First-principles data

Within PET-OMAD-S (machine-learned potential), ZrVAg in P4/nmm is found to have a volume of 17.1 Å³/atom.

VZrGe in I4/mmm was studied in SevenNet-0 (machine-learned potential), where its volume equals 17.1 Å³/atom.